First-principles data

compound; system; theory; remark; Cartesian harmonic force constant k coupling the two atoms along their bond [eV/Å²]
AlN(10-10) with 1 ML NH2 atop surface Al and 1 ML H atop surface N (one per site); band of the antisymmetric N-H stretch of hydrogen-bonded NH2 bonded to Al (one mode per cell) at the reacting site after the step N-H* + Hf(NMe2)4 → N-Hf(NMe2)3* + HNMe2, 0.9 nm² cell; r²SCAN+rVV10; "noisy force constants; the product may have lower forms"; 40.8